crystal & space group & theory & volume [Å³/atom] \\
\hline
rhombohedral CSi$_{13}$ & R3 & r2SCAN meta-GGA & 18.4 \\
tetragonal Sn$_3$Zn$_2$O$_5$ & I4/mmm & DFT-LDA & 14.9 \\